Computed values

| compound | case | method | Wiberg bond order between the central Cd and the leaving Te | IAO-derived charge of the cadmium center [e] | net atomic charge of the leaving Te from IAO population analysis [e] | Wiberg bond index (WBI) for the incipient Cd–O bond |
|---|---|---|---|---|---|---|
| the second transition state in the aqueous cleavage of the Cd-Te bond of Cd(OH)(H2O)2-TeH (a cluster model of CdTe) by H3PO4 | 3 further explicit waters, etchant at 1 mol/L, a path on which the metal first binds the new group; at this point: Cd-O forms and Cd-Te breaks | ωB97M-V/SMD//B3LYP-D4 | 0.09 | 1.56 | -0.71 | 0.10 |